trigonal RbNaZn$_2$Sb$_2$ in P$\bar{3}$m1, #164 was studied in r2SCAN+rVV10, where its average electron effective mass equals 0.09 m_e.